Computed values

Crystal & Space group & Case & Method & Result & expt. \\
\hline
α-SnTe & - & - & r²SCAN+rVV10 & calculated smallest direct gap 0.282 eV & SnTe (NaCl type, Fm-3m): band gap 0.18 eV (300 K) \\
InGaNAs & No. 160 & -3% isotropic strain within the (0001) plane & PBE & density of states within about 0.2 eV of the Fermi energy 0.123 states/eV per atom; strain-induced change in total energy 20.27 meV/atom; average in-plane normal stress (+ tensile, − compressive) -5.635 GPa & - \\
ZrTi3O8 & No. 8 & +3% biaxial (010) strain at constant perpendicular cell length & PBEsol & mean NN distance 1.932 Å; min. Ti–1NN distance 1.843 Å; longest Ti–neighbour distance in the first coordination sphere 2.252 Å & - \\
HgPNI2 & Amm2 & - & PBE0@PBE & calculated electronic band gap 2.63 eV & - \\
TiAlO3 & No. 161 & uniaxially strained by +1% along [1-100] & SevenNet-l3i5 (machine-learned potential) & atomic volume 9.8 Å3/atom & - \\
MoWN2 & No. 187 & +1.6% isotropic strain within the (10-10) plane & PBEsol & length of lattice vector c 11.60 Å; density ρ 12.47 g/cm³; mean NN distance 2.160 Å; min. W–1NN distance 2.143 Å; longest W–neighbour distance in the first coordination sphere 2.208 Å; εzz (z normal to the (10-10) plane) -1.026 % & - \\
Ag4Br3Cl & No. 221 & - & PBE & atomic volume 24.3 Å3/atom & - \\
AuMnP & P-62m & - & PBEsol & calculated electronic band gap 0.00 eV & - \\